DD-PBE0 on HSE06 geometries run on β-silicon nitride, N_Si center, charge -2, spin 1/2, about C1 symmetry, nucleus: N with 2 Si at 1.61 to 1.62 Å, 2.58 Å from the atom with the most spin finished: isotropic hyperfine parameter A_iso of ¹⁴N = 6.29 MHz, dipolar hyperfine coupling T of ¹⁴N (A∥ = A_iso + 2T) = 1.50 MHz, quadrupolar coupling constant CQ for nitrogen-14 = 1.00 MHz, Voronoi spin population of the atom = 0.026 electrons